Within r²SCAN, Li11GeAs5 (Cm, no. 8) is found to have a Ge-site Vzz of -7.23 ×10²¹ V/m², a germanium electric field gradient (EFG) asymmetry parameter of 0.78, an absolute value of the nuclear quadrupole coupling constant of germanium of 34.2 MHz and a highest Ge NQR frequency of 5.41 MHz.
Within r2SCAN+U, W3O8 (Pbam, no. 55) is found to have an elastic shear modulus of 91.4 GPa, a Young's modulus of elasticity of 237 GPa, a Poisson ratio of 0.30, a D_calc of 8.07 g/cc, an incompressibility K of 182 GPa and a universal anisotropy of 3.0.
Within r2SCAN+rVV10, Na4HgSe3 (Cc, no. 9) is found to have an E_hull of 52 meV atom⁻¹, an E_coh per atom of 2.64 eV/atom, a D_calc of 3.94 g/cc and a formation energy with SOC of -0.974 eV/atom.
Ca2ZrTiAs4 (P2/m) was studied in r²SCAN, where its formation energy from the elements equals -1.28 eV/atom.
Li2PuMo2O10 (P-1, no. 2) was studied in r2SCAN+U, where its Pu atomic magnetic moment μ(Pu) equals 1.65 μ_B.
119Sn Mössbauer spectroscopy of Na3Tl3SnI8 (R-3m, no. 166) was studied in r2SCAN+rVV10, where its tin isomer shift referenced to SnO2 or CaSnO3 equals 4.07 mm/s, its Mössbauer quadrupole splitting of tin equals -0.02 mm/s, its Sn-site Vzz equals 0.25 ×10²¹ V/m² and its tin electric field gradient (EFG) asymmetry parameter equals 0.00.
LuScNi4 (F-43m) was studied in r²SCAN, where its volume per atom equals 13.8 Å^3/atom.
Sr3Ni4Sn4 (I-43m, no. 217) was studied in r²SCAN, where its real permittivity ε′ at 633 nm equals -2.1 and its absorptive part ε2 of the complex permittivity for 633 nm light equals 16.